crystal & space group & system & method & remark & result \\
\hline
melt-quenched amorphous InGaZnO$_{4}$ (quench rate 3 K/ps) & - & metal atom (of those within 4 Å) whose 1s level changes most at an O vacancy (charge +2) & HSE06 on r2SCAN geometries & such values missed their lab check; a learned potential made the glass; some sites include a lasting rearrangement of the glass & size of the quadrupole coupling C_Q of ⁶⁷Zn (mean over 11 sites where that is Zn) 38.8 MHz; size of the quadrupole coupling C_Q of ⁶⁷Zn (lowest of 11 sites where that is Zn) 20.3 MHz; size of the quadrupole coupling C_Q of ⁶⁷Zn (highest of 11 sites where that is Zn) 55.1 MHz; scatter (1σ) of the size of the quadrupole coupling C_Q of ⁶⁷Zn (over 11 sites where that is Zn) 12.6 MHz; size of the quadrupole coupling C_Q of ⁶⁷Zn (mean over the 4 sites where it's bonded to 3 O) 52.6 MHz; size of the quadrupole coupling C_Q of ⁶⁷Zn (mean over the 7 sites where it's bonded to 4 O) 30.9 MHz \\
LuAu2 & I4/mmm & - & r2SCAN + Boltzmann transport with electron-phonon scattering & this method missed its lab check & phonon-limited resistivity at 295 K (along a) 8.76 μΩ cm; phonon-limited resistivity at 295 K (along c) 7.07 μΩ cm; phonon-limited resistivity at 295 K (from the conductivity's mean over directions) 8.11 μΩ cm; electron mean free path at 295 K, as ρλ over the phonon-limited resistivity 19.0 nm \\
the reaction CHC(CH)OH* → CHCOH* + CH* on Ni(111) & - & - & rev-vdW-DF2 & this method missed its lab check; the barrier may be too low, as DFT didn't follow the whole path & activation barrier from the adsorbed reactant 0.75 eV \\
a-InGaZnO (In:Ga:Zn = 2:1:1) & - & Zn atom (bonded to 4 O; 3.98 Å from the defect) at an O vacancy (charge +2; the missing O was bonded to 1 In, 1 Ga and 2 Zn; nearest metals Zn at 1.9 Å, In at 2.4 Å, Zn at 2.8 Å, Ga at 2.8 Å and Ga at 3.6 Å) & r2SCAN meta-GGA & such values missed their lab check; a learned potential made the glass; includes a lasting rearrangement of the glass & quadrupole coupling C_Q of ⁶⁷Zn 12.8 MHz; field-gradient asymmetry η 0.45 \\
tBuNH2 adsorbed on hydroxylated monoclinic ZrO2(-111), with 4.5 bridging OH per nm² & - & molecularly adsorbed at 0.75 per nm² & r2SCAN+rVV10 & - & deformation energy of the surface 0.19 eV; deformation energy of the adsorbate 0.03 eV; interaction energy of the deformed adsorbate and surface -1.66 eV; nonlocal dispersion term of the adsorption energy -0.42 eV \\
molybdenum & Im$\bar{3}$m, #229 & substitutional Ti (Mo site) at the mixed-character 1/2⟨111⟩ dislocation with 71° between line and Burgers vector, slip vector 1/2⟨111⟩ on (110), line sense along ⟨111⟩, one defect per 8.1 Å of dislocation length & DFT (PBEsol) & - & distance from Ti to its nearest atom (at the core) 2.61 Å; Löwdin charge of Ti (at the core) 0.27 e; distance of its best site from the core's centre 6.1 Å; excess Voronoi volume of its best site in the clean core -2.2 % \\
reaction [Ga(H$_{2}$O)$_{6}$]³⁺ + C$_{3}$H$_{3}$N$_{2}$⁻ ⇌ [Ga(C$_{3}$H$_{4}$N$_{2}$)(OH)(H$_{2}$O)$_{4}$]²⁺ + H$_{2}$O in aqueous solution & - & ligand, in any protonation state: pyrazole & ωB97M-V/SMD//B3LYP-D4 with 12 explicit outer waters & this method missed its lab check; the method's mean absolute error on like measurements is 1.8 log units & log10 of the binding constant at 25 °C 13.7; standard Gibbs energy of reaction at 25 °C -78.2 kJ/mol \\
LiNbO3-type lithium tantalate & - & W substitutional on Ta, μ$_{i}$ = μ$_{i}$(pure element) for every species & rev-vdW-DF2 with HSE06 band edges & not checked against measurements & formation energy with Fermi level in mid gap 1.97 eV; most stable charge with Fermi level in mid gap 1 e \\
bare W(110) substrate & - & ordered monolayer of the phosphonic acid C11H25O4P (R-PO(OH)2 → RPO3H* + ½ H2, R = 11-hydroxyundecyl) & optB88-vdW on rev-vdW-DF2 geometries & this kind of calculation missed its lab check & packing density with the lowest energy per molecule (out of 3.54, 4.04 and 4.72) 4.72 molecules/nm² \\
solid Ca(C14H23)2(thf) (C14H23 has SMILES CC(C)c1cc(C(C)C)c(C(C)C)[cH-]1) & - & molecular crystal, space group C2/c, Z = 2 in the primitive cell, hypothetical structure based on the Sr analogue & rev-vdW-DF2 & this method missed its lab check on differences between like compounds; this functional's sublimation energies depend on the pseudopotentials & static sublimation energy (no vibrations) 176.2 kJ/mol; sublimation enthalpy at 298 K (estimated as the static energy minus 2RT) 171.2 kJ/mol; energy to separate the crystal into unrelaxed molecules 183.8 kJ/mol; energy change of a free molecule on relaxing from its shape in the crystal -7.6 kJ/mol \\
a-Al$_{2}$O$_{3}$ with a surface OH coverage of 7.2 per nm² & - & reaction O-H* + MoOF4 → O-MoOF3* + HF at a full inhibitor layer of bis(dimethylamino)dimethylsilane (bound by SiMe2(NMe2)2 + H* → SiC4H12N* + C2H7N; 1.8 per nm²), 1.11 nm² supercell, gas pressure 10 Pa & transition-state theory on HSE06-D3(BJ)//r2SCAN+rVV10 & not checked against measurements; a higher saddle may lie on the way; one patch of a glass that a learned potential made; the slab has a lower form; with estimated vibrations & Arrhenius activation energy of the reaction from the adsorbed state (400 °C) 0.54 eV; log10 of the rate constant of the reaction from the adsorbed state in s⁻¹ (400 °C) 9.2; log10 of the reverse rate constant in s⁻¹ (400 °C) 8.5; log10 of the reaction probability per collision (400 °C) 0.0 \\
wurtzite ZnO with Mg on 50% of the cation sites & - & (0001) film at -1% biaxial strain, one quasi-random Zn24Mg24O48 cell, lowest unconstrained path found for polarization reversal in 48 formula units & DFT (PBEsol) & not checked against measurements & switching barrier 55.8 meV per formula unit \\
α-gallium(III) nitride & - & F–F defect pair (F$_\text{i}$–F$_\text{i}$), charge -1, spin 1/2, about Cs symmetry, nucleus: N with 3 Ga at 1.90 to 1.96 Å, with the most spin & HSE06 hybrid DFT & - & net p spin on the atom (in its PAW sphere) 0.552 electrons \\
dried amorphous SiO2, with strained, exposed Si and 1.4 free OH per nm² & - & aniline adsorbed, 1.45 nm² cell, gas at 10 Pa & transition-state theory on r2SCAN+rVV10 & not checked against measurements; one patch of a glass that a learned potential made; the slab has a lower form & log10 of the equilibrium fractional coverage by the intact molecule, ignoring reactions (250 °C) 0.0 \\
wurtzite Al0.83Sc0.17N with O on 6.25% of the anion sites and compensating vacancies on 2.08% of the cation sites & - & stress-free, one quasi-random Al39Sc8N45O3 cell & HSE06 hybrid DFT & this method missed its lab check & theoretical band gap (counting any defect levels) 4.94 eV \\
N vacancy close to the interface between SiO$_{2}$ and the underlying Si$_{3}$N$_{4}$ & - & 3.6 Å into a-Si$_{3}$N$_{4}$ from interface 2, 3 Si neighbors (E$_{F}$ = E$_{VBM}$ of a-Si$_{3}$N$_{4}$, μ set by N$_{2}$ molecules) & HISS & one site in one model; not converged with the cell's size; not checked against measurements & formation energy (charge +1) 2.45 eV \\
aqueous cleavage of the Si-N bond of Si(OPO(OH)2)(OH)2-NHSiH3 (a cluster model of nitride in phosphoric acid) by F⁻ & - & 1 M etchant, 3 more waters treated explicitly, associative channel & ωB97M-V/SMD//B3LYP-D4 & this method missed its lab check & Gibbs energy of the product complex relative to the separated reactants (25 °C) -68.2 kJ/mol \\
pentatitanium trisilicide & P6$_{3}$/mcm, #193 & interstitial Si & DFT (PBEsol) & the same calculation in r2SCAN missed its lab check on diffusion in compounds & migration barrier (along c) 2.50 eV; activation energy of diffusion, formation plus migration (along c, stoichiometric crystal at 300 °C) 3.95 eV \\
O vacancy in the vicinity of the a-In$_{3}$GaZn$_{2}$O$_{8}$/a-Al$_{2}$O$_{3}$ interface & - & at a depth of 5.2 Å in amorphous Al$_{2}$O$_{3}$ from interface 1, 4-fold coordinated by Al, E$_{F}$ = E$_{VBM}$ of a-In$_{3}$GaZn$_{2}$O$_{8}$, relative to molecular O$_{2}$ & HSE06 hybrid DFT & one site in one model; a nearby site is lower; a lower state of another sort isn't counted; a lower structure may be missing; not checked against measurements & formation energy (charge +2) -0.43 eV \\
electron-impact cracking of Sb(SH)$_{2}$ gas to Sb(SH)⁺ + SH + 2e⁻ & - & - & r2SCAN-D4//ωB97X-D3(BJ) & not checked against measurements & thermochemical threshold energy at 0 K 10.37 eV \\
4H-SiC & P63mc & N on C's site next to interstitial H, 4H polytype, charge 0, on the C site with 4 Si at 1.89 Å, atom: Si with 1 H at 1.66 Å, 3 C at 1.89 to 1.96 Å and 1 N at 1.93 Å, 1.7 Å from the defect & HSE06 ΔSCF on r2SCAN geometries & such values missed their lab check; the frozen core may make Si's shifts 10 to 20% too large & core-level Si 2p binding-energy shift (relative to the same site in the perfect crystal) 0.46 eV; core-level Si 2p binding-energy shift (relative to the mean over Si's sites in the perfect crystal) 0.48 eV \\
bare a-HfO$_{2}$ & - & etch step CH3Cl(g) → CH3 (on 1 O) + Cl (on 1 Hf) (CH3Cl breaking its C-Cl bond), 1.19 nm^2 surface supercell & r2SCAN+rVV10 & one patch of a glass that a learned potential made & Cl-C distance at the transition state (a bond that the reaction breaks) 2.34 Å; lower bound on the transition state's imaginary frequency 490 cm-1 \\
surface reaction SiF$_{4}$* → SiF$_{3}$* + F* on the Si-terminated MnP-type RhSi(011) surface (axes b < a < c) & - & - & rev-vdW-DF2 & not checked against measurements & reaction energy (each species adsorbed separately) -1.02 eV \\
SiO$_{2}$ on unstrained Si$_{0.5}$Ge$_{0.5}$(001) & - & O atom (bonded to 2 Si at 1.62 to 1.68 Å with an angle of 117°; 3.1 Å from the defect's centre; 0.4 Å into the amorphous SiO2 from the interface) at a Ge dangling bond (backed by two Si and one Ge) (charge 0; spin moment 1 μB; 1.4 Å into the Si0.5Ge0.5 from the interface) in a stack & r2SCAN ΔSCF on HSE06 geometries & atoms' shifts narrowly missed their lab check; one small model of the interface; the alloy is an ordered stand-in; the mean of any spin-split line & core-level O 1s binding-energy shift (relative to the mean line inside the amorphous SiO2 without the defect) -1.38 eV \\